rev-vdW-DF2 predicts that BaTaP2 (space group R-3m) (remark: without LO-TO splitting) has a highest phonon wavenumber at q = 0 (without LO–TO splitting) of 341 cm^-1.

B3LYP predicts that Ba4Si2N4Br2ICl (space group P1) has a theoretical band gap of 4.1 eV.

PBEsol+DMFT predicts that VS2 (space group R3m) (at p = 0.5 GPa) has a maximum dynamically screened moment of a d shell in the paramagnetic state of 0.459 μB, a maximum short-time (τ = 0) d-shell moment of 1.804 μB and a m*/m_band of 1.467.

RPA@PBEsol gives Ti4MnCu3 (space group P4/mmm) (remark: doubtful: it includes the strain energy of another functional's geometry) a ΔH_f of -0.1 eV/atom.